1. Ag6BiSbS4Se4 (P1): PET-MAD-S 1.6 (machine-learned potential) shear modulus (Hill average) 9.07 GPa, Young's modulus (Hill average) 24.39 GPa, highest zone-centre vibration of the computed cell 332.5 cm⁻¹, energy of mixing from Ag3SbS2Se2 and Ag3BiS2Se2 in the C2 structure 0.265 meV/atom, Poisson's ratio (Hill average) 0.344, longitudinal speed of sound in a polycrystal 2.575 km/s
2. HfTiNiSi2 (I-4m2): PET-OMat-S+D3(BJ) (machine-learned potential) shear modulus (Hill average) 44.89 GPa, Young's modulus (Hill average) 123.3 GPa, elastic constant C11 190.8 GPa, elastic constant C12 158.0 GPa, elastic constant C13 124.4 GPa, elastic constant C33 261.8 GPa
3. HfPt4S4Se6 (Cm): rVV10 shear modulus (Hill average) 22.44 GPa, Young's modulus (Hill average) 57.28 GPa, Poisson's ratio (Hill average) 0.276
4. ordered InGa₀.₅Al₀.₅Se₃ (#15): SevenNet-0+D3(BJ) (machine-learned potential) shear modulus (Hill average) 15.29 GPa, Young's modulus (Hill average) 40.26 GPa, Poisson's ratio (Hill average) 0.317, longitudinal speed of sound in a polycrystal 3.284 km/s, transverse speed of sound in a polycrystal 1.700 km/s, elastic Debye temperature 193.5 K
5. SnInPd$_{3}$ (No. 12): SevenNet-0 (machine-learned potential) shear modulus (Hill average) 19.24 GPa, Young's modulus (Hill average) 54.73 GPa, Poisson's ratio (Hill average) 0.422, longitudinal speed of sound in a polycrystal 3.724 km/s, transverse speed of sound in a polycrystal 1.364 km/s, elastic Debye temperature 176.8 K
6. NbAu2Ag (R3m): MACE-MPA-0 (machine-learned potential) shear modulus (Hill average) 22.94 GPa, Young's modulus (Hill average) 64.84 GPa, elastic constant C11 147.7 GPa, elastic constant C12 124.5 GPa, elastic constant C13 94.80 GPa, elastic constant C33 198.6 GPa
7. Ca$_{4}$GeTe$_{5}$ (No. 79): PET-OMAD-S (machine-learned potential) shear modulus (Hill average) 25.08 GPa, Young's modulus (Hill average) 61.49 GPa, elastic constant C11 87.94 GPa, elastic constant C12 17.98 GPa, elastic constant C13 9.00 GPa, elastic constant C33 88.71 GPa
8. SnHf$_{4}$Ge (No. 124): SevenNet-0 (machine-learned potential) shear modulus (Hill average) 34.81 GPa, Young's modulus (Hill average) 94.90 GPa, elastic constant C11 153.3 GPa, elastic constant C12 102.6 GPa, elastic constant C13 95.33 GPa, elastic constant C33 148.6 GPa
9. BiPu$_{4}$Sb$_{3}$ (No. 221): PET-OMat-S (machine-learned potential) shear modulus (Hill average) 28.21 GPa, Young's modulus (Hill average) 70.93 GPa, highest zone-centre vibration of the computed cell 132.1 cm⁻¹, energy of mixing from PuBi and PuSb in the Fm-3m structure 5.942 meV/atom, Poisson's ratio (Hill average) 0.257, longitudinal speed of sound in a polycrystal 2.895 km/s
10. Co$_{6}$CrMn$_{2}$Ge$_{3}$ (No. 12): PET-OMat-S (machine-learned potential) shear modulus (Hill average) 86.30 GPa, Young's modulus (Hill average) 223.1 GPa, highest zone-centre vibration of the computed cell 292.1 cm⁻¹, energy of mixing from MnCo2Ge and CrCo2Ge in the P4/mmm structure -0.057 meV/atom, Poisson's ratio (Hill average) 0.292, longitudinal speed of sound in a polycrystal 5.875 km/s
11. Al$_{3}$InAsP$_{3}$ (No. 25): DFT-PBEsol shear modulus (Hill average) 40.45 GPa, Young's modulus (Hill average) 103.5 GPa, energy of mixing from InAl3As4 and InAl3P4 in the Pmm2 structure 4.698 meV/atom, Poisson's ratio (Hill average) 0.279, Vickers hardness (empirical estimate) 6.107 GPa, longitudinal speed of sound in a polycrystal 6.227 km/s
12. RhKSe$_{2}$ (No. 164): PET-MAD-S 1.6 (machine-learned potential) shear modulus (Hill average) 31.17 GPa, Young's modulus (Hill average) 79.53 GPa, elastic constant C11 114.0 GPa, elastic constant C12 42.54 GPa, elastic constant C13 33.12 GPa, elastic constant C33 91.49 GPa